Calculated properties

RuCaBa2Se6 (space group I4/m) by PBEsol => formation energy -1.1 eV per atom
TlCaO6Cl (space group P312) by PBEsol+D3(BJ) (remark: doubtful: it includes the strain energy of another functional's geometry) => formation energy -0.6 eV per atom